With r2SCAN + T-matrix, we obtain for Mn on C's site in 4H-SiC [P63mc] (4H polytype, quasi-cubic (k) C site, charge +2, 3 unpaired electrons, Mn relaxed off the site, like an interstitial beside a vacancy) (remark: not checked against measurements; the defect's scattering is probably a little low; a weak resonance can come from the cell's size; leaves out scattering by the defect's spin or reorientation) a phonon-scattering resonance frequency f_res of 4.0 THz.